NbSiC<sub>2</sub> [P3m1, trigonal], substitutional Ta on the Nb site (site 2 of 2), 1 in 8 by GGA-PBEsol -> D(E) averaged from about 0.4 eV below to about 0.4 eV above E<sub>F</sub> 0.281 states/eV per atom
HfSi<sub>2</sub> [C2/c, monoclinic], substitutional Bi on the Si site (next to 4 Hf and 4 Si), 1 in 20 by r²SCAN -> D(E) averaged from about 0.4 eV below to about 0.4 eV above E<sub>F</sub> 0.279 states/eV per atom
TaW3Mo2 [Amm2] by GGA-PBEsol -> D(E) averaged from about 0.4 eV below to about 0.4 eV above E<sub>F</sub> 0.459 states/eV per atom, mixing enthalpy with respect to Fmmm W<sub>2</sub>Mo and Fmmm Ta<sub>2</sub>Mo -46.51 meV per atom
AlZr<sub>2</sub>AsTe<sub>2</sub> [P-4m2, tetragonal] by GGA-PBE -> D(E) averaged from about 0.4 eV below to about 0.4 eV above E<sub>F</sub> 0.216 states/eV per atom
TiAl3 [Cmmm], neutral Al vacancy (next to 10 Al and 2 Ti), 36-atom cell by GGA-PBEsol -> D(E) averaged from about 0.4 eV below to about 0.4 eV above E<sub>F</sub> 0.553 states/eV per atom
RhPb2 [I4/mcm] by GGA-PBE -> D(E) averaged from about 0.4 eV below to about 0.4 eV above E<sub>F</sub> 0.600 states/eV per atom
Ti3S5Se, neutral Ti vacancy (next to 6 S) in a sheet, 27-atom cell by GGA-PBEsol (remark: doubtful: the average over energy may be far from the value at the Fermi level itself, and can even change the other way) -> D(E) averaged from about 0.4 eV below to about 0.4 eV above E<sub>F</sub> 0.097 states/eV per atom
SbVTe<sub>2</sub>Se<sub>2</sub>, nanosheet by WC -> D(E) averaged from about 0.4 eV below to about 0.4 eV above E<sub>F</sub> 0.514 states/eV per atom, spin polarisation in the vicinity of the Fermi level 37.76 %, maximum site-projected spin moment 1.125 μB
Ti<sub>2</sub>SiGe [C2/m, monoclinic] by DFT-LDA -> D(E) averaged from about 0.4 eV below to about 0.4 eV above E<sub>F</sub> 0.657 states/eV per atom
Sn<sub>2</sub>AlGaMn<sub>2</sub> [P4mm, tetragonal], neutral Sn vacancy defect (next to 4 Al, 1 Ga and 4 Mn), 24-atom cell by TPSS -> D(E) averaged from about 0.4 eV below to about 0.4 eV above E<sub>F</sub> 0.645 states/eV per atom, spin polarisation in the vicinity of the Fermi level -21.93 %, M<sub>tot</sub> per cell 22.96 μB, maximum site-projected spin moment 3.006 μB
PtRu<sub>3</sub> [Imm2, orthorhombic] by GGA-PBEsol -> D(E) averaged from about 0.4 eV below to about 0.4 eV above E<sub>F</sub> 1.055 states/eV per atom, Drude ħω_p (rms average over x, y and z) 6.370 eV, ρ<sub>0λ</sub> averaged over transport directions 5.890 10⁻¹⁶ Ω m²
PtTiHfSe<sub>6</sub> [P3m1, trigonal], neutral Ti vacancy defect, 36-atom cell by PBE+D3(BJ) -> D(E) averaged from about 0.4 eV below to about 0.4 eV above E<sub>F</sub> 0.301 states/eV per atom
rock-salt HfN, substitutional C on the N site, 1 in 27 by DFT-LDA -> D(E) averaged from about 0.4 eV below to about 0.4 eV above E<sub>F</sub> 0.260 states/eV per atom
TiV<sub>2</sub>HfO<sub>8</sub> [Pm, monoclinic] by GGA-PBEsol -> D(E) averaged from about 0.4 eV below to about 0.4 eV above E<sub>F</sub> 0.226 states/eV per atom, spin polarisation in the vicinity of the Fermi level 73.98 %
Al<sub>2</sub>Zr<sub>5</sub>C<sub>3</sub> [R-3m, rhombohedral], substitutional Ta on the Zr site (site 1 of 3), 20% Ta by optB86b-vdW -> D(E) averaged from about 0.4 eV below to about 0.4 eV above E<sub>F</sub> 0.346 states/eV per atom
GaBPAs [R3m, rhombohedral], neutral Ga-on-As antisite, 28-atom cell by DFT-LDA -> D(E) averaged from about 0.4 eV below to about 0.4 eV above E<sub>F</sub> 0.169 states/eV per atom